First-principles data

rutile tin dioxide (space group #136), defect pair of an aluminum-on-tin substitution and a niobium-on-tin substitution, charge +1, spin 1/2, about Cs symmetry, nucleus: Sn with 6 O at 2.03 to 2.25 Å, 2.25 Å from the atom with the most spin by PBEsol on HSE06 geometries (remark: the isotropic part lacks core polarization) => ¹¹⁹Sn isotropic hyperfine parameter 128 MHz, ¹¹⁹Sn dipolar hyperfine coupling T (A∥ = a_iso + 2T) 3.85 MHz